| Compound | Symmetry | Method | Density-of-states mass of conduction electrons [m_0] | Conduction band effective density of states N_c at room temperature [cm^-3] | ΔE to next CB [eV] | Hole effective mass m_h* [m_0] | Hole density-of-states effective mass [m_0] | N_V (300 K) [cm^-3] |
|---|---|---|---|---|---|---|---|---|
| Ca2MgTeO6 | No. 14 | r2SCAN | 0.59 | 1.1e+19 | 1.06 | 5.5 | 9.0 | 6.7e+20 |